Calculated properties

## Y<sub>6</sub>Al<sub>2</sub>O [Fm-3m, No. 225]
PET-OMAD-S (machine-learned potential) results
atomic volume: 23.6 A^3/atom

## CoNi3Si8 [Pm-3m], -1.5% uniaxial strain along [110]
BEEF-vdW results
atomic volume: 13.1 A^3/atom

## HgInPTe [R3m], +3% biaxial strain in the (10-10) plane, other dimensions held
LDA results
density of states N(E) averaged over approximately E<sub>F</sub> ± 0.2 eV: 0.053 states/eV per atom
strain energy E<sub>s</sub>: 20.04 meV/atom
average in-plane stress (σ<sub>xx</sub> + σ<sub>yy</sub>)/2 (tensile > 0): 3.454 GPa

## PtGe<sub>2</sub> [Pnnm, No. 58], biaxially strained by +1% in the (001) plane
r2SCAN results
remark: without LO-TO splitting
highest-frequency Γ mode without LO–TO splitting: 248 cm^-1

## RhNi<sub>2</sub>Ag<sub>3</sub> [P4/mmm, No. 123]
HISS results
net magnetization: 0.54 μ_B/atom

## HfTeSe [C2/m, No. 12]
rev-vdW-DF2 results
density of states N(E) averaged over approximately E<sub>F</sub> ± 0.2 eV: 0.144 states/eV per atom

## Li<sub>2</sub>Cu [P4/mmm, No. 123]
HSE06 results
computed E<sub>gap</sub>: 0.00 eV

## CaO<sub>2</sub> [Immm, No. 71], biaxially strained by -0.75% in the (100) plane
PET-OMat-S (machine-learned potential) results
strain energy E<sub>s</sub>: 0.714 meV/atom
average in-plane stress (σ<sub>xx</sub> + σ<sub>yy</sub>)/2 (tensile > 0): -1.165 GPa

## Mg<sub>3</sub>CdS<sub>4</sub> [P-43m, No. 215], uniaxial [001] strain of -0.75%
GLLB-SC results
computed E<sub>gap</sub>: 4.81 eV

## Ag<sub>2</sub>InBS<sub>4</sub> [I-4, No. 82]
WC results
atomic volume: 19.6 A^3/atom

## HfTiAl<sub>2</sub> [P4/mmm, No. 123]
r2SCAN results
formation enthalpy: -0.42 eV atom⁻¹

## VGeSb [I4mm, No. 107]
LDA results
atomic volume: 16.3 A^3/atom

## CoIr3Pt8 [C2/m]
MACE-MPA-0 (machine-learned potential) results
compression modulus: 281 GPa

## InHF2 [C2/m]
HSE06 results
computed E<sub>gap</sub>: 3.25 eV

## Li<sub>4</sub>HgN<sub>2</sub> [R-3m, No. 166]
PBEsol results
average electron effective mass: 0.49 m_0

## CsIBr<sub>6</sub> [R-3m, No. 166]
EV93 results
orientationally averaged effective hole mass (harmonic average): 1.713 m_0